## (10-10)-oriented AlN whose outermost Al atoms each carry one OH and whose outermost N atoms each carry one H, surface Al atom (bonded to 3 N and O, and to F of the adsorbate; 1.6 Å below the adsorbate-free surface's top heavy atom) beside intact adsorbed WF6, θ = 1.08 nm⁻²
r2SCAN+rVV10 results
remark: the surface is metastable, as it has a lower form; partly dissociated, with a bond stretched by over 18%; at best metastable, as a reacted form is lower; a bond of the surface opens
d_min(Al–N): 1.89 angstrom
maximum bond distance r_max(Al–N): 1.95 angstrom
Al–O bond length: 2.06 angstrom
Al–F(ads) bond length: 1.80 angstrom